First-principles data

intermetallic Mg6ZnGa [Amm2], cadmium-for-gallium substitution, 1 of 8 replaced by optB86b-vdW -> N(E) within ~0.4 eV of EF 0.378 states/eV per atom
La8AuZn2 [C2/m] by DFT-PBEsol -> N(E) within ~0.4 eV of EF 1.135 states/eV per atom, G_VRH 12.17 GPa, polycrystalline Young's modulus (Hill) 33.14 GPa, polycrystalline Poisson's ratio ν (Hill average) 0.362, longitudinal wave velocity of the polycrystalline aggregate 2.754 km/s, S-wave velocity of the polycrystalline material 1.281 km/s
indium selenide In3Se4 [R-3m], erbium-for-indium substitution (6-fold site), 1 of 12 replaced by rVV10 -> a-axis length 4.110 angstrom, length of lattice vector c 38.36 angstrom, average of the 6 shortest interatomic distances from the doping site 2.922 angstrom, atomic volume change ΔΩ/Ω0 1.045 %
Ca3InN3 [P63/m], neutral In vacancy, 28-atom cell, from the pure elements by MACE-MPA-0 (machine-learned potential) -> E_form 2.79 eV
intermetallic TiNb2Mo3 [P4/mmm] by DFT-PBEsol -> mean atomic volume 16.0 Å³/atom
Ti4SiN2 [Cmcm], carbon-for-nitrogen substitution, 1 of 12 replaced by hybrid DFT (HSE06) -> substitutional energy 1.50 eV
lanthanum lead iodide La2PbI2 [P-3m1], neutral iodine-site vacancy, 35-atom supercell by PBEsol+D3(BJ) -> theoretical largest eigenvalue gap in the neighborhood of the Fermi level 0.258 eV, theoretical occupied-unoccupied gap 0.000 eV
intermetallic V5Cr [P6_3/mmc], (10-10) surface, film 8.5 angstroms in thickness by DFT-PBEsol -> N(E) within ~0.2 eV of EF 1.148 states/eV per atom